Simulation summary

| Compound | Symmetry | Method | Result |
|---|---|---|---|
| monoclinic C<sub>12</sub>H<sub>20</sub>Cl<sub>2</sub>PtS<sub>2</sub> | P2<sub>1</sub>/c, no. 14 | r²SCAN+rVV10 | nearest-neighbour bond length d(C–H) 1.09 Å; nearest-neighbour bond length d(C–S) 1.85 Å; nearest-neighbour bond length d(Pt–S) 2.29 Å; nearest-neighbour bond length d(Pt–Cl) 2.32 Å |
| rhombohedral CaMgS<sub>2</sub> | R-3m, no. 166 | DFT (r2SCAN) | nearest-neighbour bond length d(Mg–S) 2.65 Å; nearest-neighbour bond length d(Ca–S) 2.80 Å |
| monoclinic Au<sub>8</sub>ScZn<sub>2</sub> | C2/m, no. 12 | DFT (r2SCAN) | nearest-neighbour bond length d(Au–Zn) 2.67 Å; nearest-neighbour bond length d(Sc–Au) 2.83 Å |
| tetragonal InLa<sub>4</sub> | I4/m, no. 87 | DFT (r2SCAN) | shortest La–La bond length 3.39 Å; nearest-neighbour bond length d(La–In) 3.53 Å |
| rhombohedral BiCmTe<sub>3</sub> | R3m, no. 160 | r²SCAN+rVV10 | nearest-neighbour bond length d(Bi–Te) 3.04 Å; shortest Cm–Te bond length 3.04 Å |
| rhombohedral ordered Cs<sub>0.5</sub>Na<sub>0.5</sub>VCl<sub>4</sub> | R-3, no. 148 | r²SCAN+U+rVV10 | nearest-neighbour bond length d(V–Cl) 2.23 Å; nearest-neighbour bond length d(Na–Cl) 2.78 Å; nearest-neighbour bond length d(Cs–Cl) 3.65 Å |
| cubic CrF<sub>6</sub>KTl<sub>2</sub> | Fm-3m, no. 225 | r²SCAN+U | nearest-neighbour bond length d(Cr–F) 1.91 Å; nearest-neighbour bond length d(K–F) 2.49 Å; nearest-neighbour bond length d(Tl–F) 3.13 Å |
| monoclinic ErS<sub>4</sub>SmTl<sub>2</sub> | P2/m, no. 10 | r²SCAN+rVV10 | nearest-neighbour bond length d(Er–S) 2.72 Å; nearest-neighbour bond length d(Sm–S) 2.79 Å; nearest-neighbour bond length d(Tl–S) 3.19 Å |